Simulation summary

Calculations on the reaction RuO4 → RuO3* + O* at a full inhibitor layer of octylphosphonic acid (bound by OctPO3H2 → PC8H18O3* + ½ H2; 5.4 per nm²) on pristine Cu(111) (1.48 nm² surface unit cell, gas-phase pressure of 10 Pa) with transition-state theory on rev-vdW-DF2//r2SCAN+rVV10 (remark: not checked against measurements; a higher saddle may lie on the way; the inhibitors move aside, over an unknown barrier; the product can fall back, so it assumes a further step that takes 1 s; with estimated vibrations) yield a log10 of the site-normalised net rate (s⁻¹) at 150 °C, parallel reactions not considered of -26.7, a log10 of the site-normalised net rate (s⁻¹) at 250 °C, parallel reactions not considered of -23.9 and a log10 of the site-normalised net rate (s⁻¹) at 350 °C, parallel reactions not considered of -22.0.
With transition-state theory on r2SCAN+rVV10, we obtain for the reaction Mo(CO)6 → Mo(CO)5* + CO* at a full inhibitor layer of hexanethiol (bound by HexSH → C6H13S* + ½ H2; 5.6 per nm²) on TiN (100), bare (1.78 nm² surface unit cell, gas-phase pressure of 10 Pa) (remark: not checked against measurements; from a constrained structure, not a true saddle; its electronic state is in doubt; the final products' energy is unknown; with estimated vibrations) a log10 of the site-normalised net rate (s⁻¹) at 150 °C, parallel reactions not considered of -99.2, a log10 of the site-normalised net rate (s⁻¹) at 250 °C, parallel reactions not considered of -80.6 and a log10 of the site-normalised net rate (s⁻¹) at 350 °C, parallel reactions not considered of -68.0.
Calculations on the reaction Ru(EtCp)* + H2 → RuH* + EtCpH on methylated amorphous SiO2 (a model of SiOCH), with 2.8 Si-CH3 and 1.4 OH per nm², carrying the product of O-H* + Ru(EtCp)(NC4H4) → O-Ru(EtCp)* + pyrrole (1.45 nm² cell, gas at 10 Pa) with transition-state theory on r2SCAN+rVV10 (remark: not checked against measurements; from a constrained structure, not a true saddle; one patch of a glass that a learned potential made; the adsorbed and transition states count from slightly different forms of the surface; the reference surface relaxed to a lower form; the slab may have a lower form; with estimated vibrations) yield a log10 of the site-normalised net rate (s⁻¹) at 150 °C, parallel reactions not considered of -29.4, a log10 of the site-normalised net rate (s⁻¹) at 250 °C, parallel reactions not considered of -22.2, a log10 of the site-normalised net rate (s⁻¹) at 350 °C, parallel reactions not considered of -17.3 and a log10 of the site-normalised net rate (s⁻¹) at 450 °C, parallel reactions not considered of -13.8.
With transition-state theory on rev-vdW-DF2//r2SCAN+rVV10, we obtain for the reaction O-H* + MoO2(acac)2 → O-MoO2(acac)* + Hacac (MoO2(acac)2 = bis(acetylacetonato)dioxomolybdenum) at a full inhibitor layer of acetic acid (bound by AcOH + OH* → C2H3O2* + H2O; 5.4 per nm²) on OH-terminated amorphous Al2O3 (7.2 OH nm⁻²) (1.11 nm² surface unit cell, gas-phase pressure of 10 Pa) (remark: not checked against measurements; crowded by its periodic images; one patch of a glass that a learned potential made; the inhibitors move aside, over an unknown barrier; the reference layer relaxed to a lower form; the slab has a lower form; with estimated vibrations) a log10 of the site-normalised net rate (s⁻¹) at 150 °C, parallel reactions not considered of -28.6, a log10 of the site-normalised net rate (s⁻¹) at 250 °C, parallel reactions not considered of -24.0 and a log10 of the site-normalised net rate (s⁻¹) at 350 °C, parallel reactions not considered of -20.9.
With transition-state theory on r2SCAN+rVV10, we obtain for the reaction O-[C3H9Si]* + Hf(NMe2)4 → O-Hf(NMe2)3* + [C3H9Si]NMe2 (Hf(NMe2)4 = tetrakis(dimethylamido)hafnium) at a full inhibitor layer of (dimethylamino)trimethylsilane (bound by SiMe3(NMe2) + H* → SiC3H9* + C2H7N; 3.4 per nm²) on OH- and H-passivated Si(100)-(2×1) with one of each on every dimer and the OH groups lined up on a single side of the row (1.18 nm² surface unit cell, gas-phase pressure of 10 Pa) (remark: not checked against measurements; from a constrained structure, not a true saddle; the final products' energy is unknown; with estimated vibrations) a log10 of the site-normalised net rate (s⁻¹) at 150 °C, parallel reactions not considered of -51.3, a log10 of the site-normalised net rate (s⁻¹) at 250 °C, parallel reactions not considered of -42.5 and a log10 of the site-normalised net rate (s⁻¹) at 350 °C, parallel reactions not considered of -36.6.
With transition-state theory on rev-vdW-DF2//r2SCAN+rVV10, we obtain for the reaction Ru(EtCp)2 → C14H17Ru* + H* (by C-H scission; Ru(EtCp)2 = bis(ethylcyclopentadienyl)ruthenium) at a full inhibitor layer of aniline (bound by aniline → C6H6N* + ½ H2; 2.7 per nm²), less one molecule per cell, on pristine W(110) (1.48 nm² surface unit cell, gas-phase pressure of 10 Pa) (remark: not checked against measurements; a higher saddle may lie on the way; a spectator ligand has slipped on or left its metal; an unconfirmed saddle; assumes that the H is carried off; with estimated vibrations) a log10 of the site-normalised net rate (s⁻¹) at 150 °C, parallel reactions not considered of 3.5, a log10 of the site-normalised net rate (s⁻¹) at 250 °C, parallel reactions not considered of 2.6 and a log10 of the site-normalised net rate (s⁻¹) at 350 °C, parallel reactions not considered of 1.9.
Calculations on the reaction MoO2Cl2 → MoO2Cl* + Cl* at a full inhibitor layer of butyltrihydroxysilane (bound by Si(nBu)(OH)3 → SiC4H11O3* + ½ H2; 5.2 per nm²) on pristine Mo(110) (1.54 nm² surface unit cell, gas-phase pressure of 10 Pa) with transition-state theory on rev-vdW-DF2//r2SCAN+rVV10 (remark: not checked against measurements; from a constrained structure, not a true saddle; includes a rearrangement of the surface; the adsorbed precursor is ionized, so this holds only at about one per cell; the inhibitors move aside, over an unknown barrier; the product can fall back, so it assumes a further step that takes 1 s; the reference layer relaxed to a lower form; the top may be a constrained point on the way into the layer; with estimated vibrations) yield a log10 of the site-normalised net rate (s⁻¹) at 250 °C, parallel reactions not considered of -24.0, a log10 of the site-normalised net rate (s⁻¹) at 400 °C, parallel reactions not considered of -21.9 and a log10 of the site-normalised net rate (s⁻¹) at 550 °C, parallel reactions not considered of -20.4.
With transition-state theory on rev-vdW-DF2//r2SCAN+rVV10, we obtain for the reaction Hf(NMe2)4 → Hf(NMe2)3* + NMe2* (Hf(NMe2)4 = tetrakis(dimethylamido)hafnium) at a full inhibitor layer of butyltrihydroxysilane (bound by Si(nBu)(OH)3 → SiC4H11O3* + ½ H2; 5.1 per nm²) on pristine Ru(0001) (1.57 nm² surface unit cell, gas-phase pressure of 10 Pa) (remark: not checked against measurements; a surface atom is drawn up, over an unknown barrier; from a constrained structure, not a true saddle; includes a rearrangement of the surface; its electronic state is in doubt; the final products' energy is unknown; the inhibitors move aside, over an unknown barrier; with estimated vibrations) a log10 of the site-normalised net rate (s⁻¹) at 150 °C, parallel reactions not considered of -82.3, a log10 of the site-normalised net rate (s⁻¹) at 250 °C, parallel reactions not considered of -67.8 and a log10 of the site-normalised net rate (s⁻¹) at 350 °C, parallel reactions not considered of -58.0.
Calculations on the reaction N-H* + MoCp2H2 → N-MoH2(C5H5)* + CpH (MoCp2H2 = bis(cyclopentadienyl)dihydridomolybdenum) at a full inhibitor layer of acetic acid (bound by AcOH + NH2* → C2H3O2* + NH3; 4.3 per nm²), less one molecule per cell, on amorphous Si3N4 film surface with NH2 and NH site densities of 4.3 and 4.3 nm⁻², respectively (1.16 nm² surface unit cell, gas-phase pressure of 10 Pa) with transition-state theory on HSE06-D3(BJ)//r2SCAN+rVV10 (remark: not checked against measurements; its edge-sharing tetrahedra may be unusually reactive; one patch of a glass that a learned potential made; the slab has a lower form; with estimated vibrations) yield a log10 of the site-normalised net rate (s⁻¹) at 150 °C, parallel reactions not considered of -34.7, a log10 of the site-normalised net rate (s⁻¹) at 250 °C, parallel reactions not considered of -28.4 and a log10 of the site-normalised net rate (s⁻¹) at 350 °C, parallel reactions not considered of -24.1.
With transition-state theory on r2SCAN+rVV10, we obtain for the reaction [CHO2]* + HfCl4 → Cl* + [CHO2]HfCl3* at a full inhibitor layer of HCOOH (bound by HCOOH + OH* → CHO2* + H2O; 6.7 per nm²) on amorphous HfO2 with 6.7 OH per nm² (1.19 nm² cell, gas at 10 Pa) (remark: not checked against measurements; from a constrained structure, not a true saddle; in the adsorbed product the ligand only bridges to the surface; no saddle was found; one patch of a glass that a learned potential made; the product can fall back, so it assumes a further step that takes 1 s; with estimated vibrations) a log10 of the site-normalised net rate (s⁻¹) at 150 °C, parallel reactions not considered of 0.7, a log10 of the site-normalised net rate (s⁻¹) at 250 °C, parallel reactions not considered of -1.9 and a log10 of the site-normalised net rate (s⁻¹) at 350 °C, parallel reactions not considered of -3.8.
With transition-state theory on r2SCAN+rVV10, we obtain for the reaction RuCpEt(CO)2 → C9H9O2Ru* + H* (by C-H scission; RuCpEt(CO)2 = dicarbonyl(cyclopentadienyl)(ethyl)ruthenium) on clean (001) surface of C54-type TiSi2 (1.57 nm² surface unit cell, gas-phase pressure of 10 Pa) (remark: this method missed its lab check on sticking probabilities; a bond of the adsorbed molecule is much longer than in the gas; assumes that the H is carried off; includes a rearrangement of the surface; the product is barely a minimum; the slab has a lower form) a log10 of the site-normalised net rate (s⁻¹) at 150 °C, parallel reactions not considered of 3.7.
Calculations on the reaction Ru(tmm)(CO)3 → Ru(tmm)(CO)2* + CO (Ru(tmm)(CO)3 = tricarbonyl(trimethylenemethane)ruthenium) at a full inhibitor layer of 3-hexyne (bound by hexyne + H* → C6H11*; 2.8 per nm²) on wurtzite CoO(0001) with 5.7 bridging OH per nm² (a model of native cobalt oxide) (1.40 nm² surface unit cell, gas-phase pressure of 10 Pa) with transition-state theory on HSE06-D3(BJ)//r2SCAN+rVV10 (remark: not checked against measurements; from a constrained structure, not a true saddle; the final products' energy is unknown; with estimated vibrations) yield a log10 of the site-normalised net rate (s⁻¹) at 150 °C, parallel reactions not considered of -50.8, a log10 of the site-normalised net rate (s⁻¹) at 250 °C, parallel reactions not considered of -41.2 and a log10 of the site-normalised net rate (s⁻¹) at 350 °C, parallel reactions not considered of -34.7.
With transition-state theory on rev-vdW-DF2//r2SCAN+rVV10, we obtain for the reaction Ru(C5H5)* + H2 → RuH* + CpH on amorphous WO3 with 4.1 OH per nm² (a model of tungsten's native oxide), carrying the product of O-H* + RuCp2 → O-Ru(C5H5)* + CpH (1.46 nm² cell, gas at 10 Pa) (remark: not checked against measurements; one patch of a glass that a learned potential made; the precursor's own reaction is doubtful; the product can fall back, so it assumes a further step that takes 1 s; with estimated vibrations) a log10 of the site-normalised net rate (s⁻¹) at 150 °C, parallel reactions not considered of -13.9, a log10 of the site-normalised net rate (s⁻¹) at 250 °C, parallel reactions not considered of -13.4, a log10 of the site-normalised net rate (s⁻¹) at 350 °C, parallel reactions not considered of -13.1 and a log10 of the site-normalised net rate (s⁻¹) at 450 °C, parallel reactions not considered of -12.9.
Calculations on the reaction Si3H8 → SiH(SiH3)2* + H* (opening one of the surface's Si-Ge bonds) on Si0.5Ge0.5(100)-(2×1):H (1 H per dimer atom) (1.22 nm² surface unit cell, gas-phase pressure of 10 Pa) with transition-state theory on ωB97M-V//r2SCAN+rVV10 (remark: r2SCAN+rVV10 missed its lab check on sticking probabilities; one random arrangement of the alloy; with estimated vibrations) yield a log10 of the site-normalised net rate (s⁻¹) at 150 °C, parallel reactions not considered of -19.4, a log10 of the site-normalised net rate (s⁻¹) at 250 °C, parallel reactions not considered of -15.6, a log10 of the site-normalised net rate (s⁻¹) at 350 °C, parallel reactions not considered of -13.0 and a log10 of the site-normalised net rate (s⁻¹) at 450 °C, parallel reactions not considered of -11.2.
With transition-state theory on ωB97M-V//r2SCAN+rVV10, we obtain for the reaction Mo(NtBu)2(NMe2)* + H2 → MoH(NtBu)(NHtBu)(NMe2)* on amorphous Ta2O5 at a coverage of 4.7 OH/nm² after conversion of one O-H* site to O-Mo(NᵗBu)₂(NMe₂)* by Mo(NᵗBu)₂(NMe₂)₂ with release of HNMe₂ (1.27 nm² surface unit cell, gas-phase pressure of 10 Pa) (remark: not checked against measurements; one patch of a glass that a learned potential made; the product can fall back, so it assumes a further step that takes 1 s; the reference surface relaxed to a lower form; the slab has a lower form; with estimated vibrations) a log10 of the site-normalised net rate (s⁻¹) at 150 °C, parallel reactions not considered of -16.6, a log10 of the site-normalised net rate (s⁻¹) at 250 °C, parallel reactions not considered of -13.0, a log10 of the site-normalised net rate (s⁻¹) at 350 °C, parallel reactions not considered of -10.8 and a log10 of the site-normalised net rate (s⁻¹) at 450 °C, parallel reactions not considered of -10.8.